{"formula": "Hf3Ge", "sg": "P4_2/n, tetragonal", "xc": "r2SCAN, for the best-conducting or the mean polarisation", "remark": "above a zero of ε1 at 1.13 eV that is too damped to count", "Epl of the lowest plasmon mode (best-conducting or average polarization) [eV]": 18.51}